Simulation summary

step in which adsorbed RuF5 and adsorbed AlCl2 react to give adsorbed RuF4 and adsorbed AlCl2F on Al-terminated RuAl(100); harmonic transition-state theory on RPBE//rev-vdW-DF2; log10 of the site-normalized forward rate constant in s⁻¹ at unit coverages, 200 °C 5.6; log10 of the site-normalized forward rate constant in s⁻¹ at unit coverages, 300 °C 6.9; log10 of the site-normalized forward rate constant in s⁻¹ at unit coverages, 400 °C 7.8; log10 of the reverse rate constant in s⁻¹ at 300 °C, per site at unit coverages -14.2
surface reaction cyclo[C(CCH3)CHCH(O)CHCH](ads) → cyclo[C(CCH2)CHCH(O)CHCH](ads) + H(ads) on Ru(10-11); harmonic transition-state theory on r2SCAN+rVV10//rev-vdW-DF2 (remark: the same calculation in rev-vdW-DF2 missed its lab check on barriers); lg(k_fwd/s⁻¹) at 200 °C 10.4; lg(k_fwd/s⁻¹) at 300 °C 10.8; lg(k_fwd/s⁻¹) at 400 °C 11.0; log10 of the reverse rate constant in s⁻¹ at 300 °C, per site at unit coverages 6.1
loss of one H atom from adsorbed CH3N to the Al/Ni-terminated NiAl(110) surface, leaving CH2N* and H*; harmonic transition-state theory on RPBE//rev-vdW-DF2; lg(k_fwd/s⁻¹) at 200 °C 2.3; lg(k_fwd/s⁻¹) at 300 °C 4.2; lg(k_fwd/s⁻¹) at 400 °C 5.5; log10 of the reverse rate constant in s⁻¹ at 300 °C, per site at unit coverages 8.0
formation of Al(CH3CH(CH2)CH3)3* and F* from Al(CH3CH(CH2)CH3)3F* on the Al3Ta(110) slab terminated by Al atoms; harmonic transition-state theory on optB88-vdW//rev-vdW-DF2 (remark: the same calculation in rev-vdW-DF2 missed its lab check on barriers); lg(k_fwd/s⁻¹) at 200 °C 2.7; lg(k_fwd/s⁻¹) at 300 °C 4.6; lg(k_fwd/s⁻¹) at 400 °C 6.0; log10 of the reverse rate constant in s⁻¹ at 300 °C, per site at unit coverages 11.3
the reaction CH2OH* → CH2* + OH* on Al/Rh-terminated RhAl(110); harmonic transition-state theory on optB88-vdW//rev-vdW-DF2 (remark: the same calculation in rev-vdW-DF2 missed its lab check on barriers); lg(k_fwd/s⁻¹) at 200 °C 8.6; lg(k_fwd/s⁻¹) at 300 °C 9.5; lg(k_fwd/s⁻¹) at 400 °C 10.0; log10 of the reverse rate constant in s⁻¹ at 300 °C, per site at unit coverages 5.1
splitting of chemisorbed SiHN(CH3)2 into adsorbed SiN(CH3)2 and a hydrogen adatom on Si-terminated Mo3Si(110); harmonic transition-state theory on optB88-vdW//rev-vdW-DF2 (remark: the same calculation in rev-vdW-DF2 missed its lab check on barriers); lg(k_fwd/s⁻¹) at 200 °C 8.8; lg(k_fwd/s⁻¹) at 300 °C 9.6; lg(k_fwd/s⁻¹) at 400 °C 10.2
CH2CHC(a) → CHCHC(a) + H(a) on the Rh(111) facet; harmonic transition-state theory on optB88-vdW//rev-vdW-DF2 (remark: the same calculation in rev-vdW-DF2 missed its lab check on barriers); lg(k_fwd/s⁻¹) at 200 °C 7.2; lg(k_fwd/s⁻¹) at 300 °C 8.2; lg(k_fwd/s⁻¹) at 400 °C 9.0; log10 of the reverse rate constant in s⁻¹ at 300 °C, per site at unit coverages 8.3
CH3C(O)CC(CH)O(a) → CH2C(O)CC(CH)O(a) + H(a) on the Ir(211) facet; harmonic transition-state theory on r2SCAN+rVV10//rev-vdW-DF2 (remark: the same calculation in rev-vdW-DF2 missed its lab check on barriers); lg(k_fwd/s⁻¹) at 200 °C 6.6; lg(k_fwd/s⁻¹) at 300 °C 7.6; lg(k_fwd/s⁻¹) at 400 °C 8.3; log10 of the reverse rate constant in s⁻¹ at 300 °C, per site at unit coverages 3.0
SiH3SiH2SiH2* → SiH3SiH2* + SiH2* on Ni-terminated δ-Ni2Si(100) (b < a < c); harmonic transition-state theory on optB88-vdW//rev-vdW-DF2 (remark: the same calculation in rev-vdW-DF2 missed its lab check on barriers; an adsorbate has partly split; only an estimate, as no saddle converged); lg(k_fwd/s⁻¹) at 200 °C 5.7; lg(k_fwd/s⁻¹) at 300 °C 7.1; lg(k_fwd/s⁻¹) at 400 °C 8.0
reaction Mo((CH3)3CNH)((CH3)3CN)(NH)* → Mo((CH3)3CN)(NH)* + (CH3)3CNH* on Mo/N-terminated β-Mo2N(001); harmonic transition-state theory on RPBE//rev-vdW-DF2 (remark: the program warned about an electronic state); lg(k_fwd/s⁻¹) at 200 °C 4.9; lg(k_fwd/s⁻¹) at 300 °C 6.3; lg(k_fwd/s⁻¹) at 400 °C 7.3; log10 of the reverse rate constant in s⁻¹ at 300 °C, per site at unit coverages 7.8
Co(C2H4)* → Co* + C2H4* on the Co(0001) surface; harmonic transition-state theory on RPBE//rev-vdW-DF2 (remark: the saddle has no imaginary mode on a rigid slab); lg(k_fwd/s⁻¹) at 200 °C 3.6; lg(k_fwd/s⁻¹) at 300 °C 5.0; lg(k_fwd/s⁻¹) at 400 °C 5.9; log10 of the reverse rate constant in s⁻¹ at 300 °C, per site at unit coverages 10.1
reaction RuCl2(CO)* → RuCl2* + CO* on Ru/Si-terminated CsCl-type RuSi(110); harmonic transition-state theory on RPBE//rev-vdW-DF2; lg(k_fwd/s⁻¹) at 200 °C 0.9; lg(k_fwd/s⁻¹) at 300 °C 2.9; lg(k_fwd/s⁻¹) at 400 °C 4.4; log10 of the reverse rate constant in s⁻¹ at 300 °C, per site at unit coverages 1.3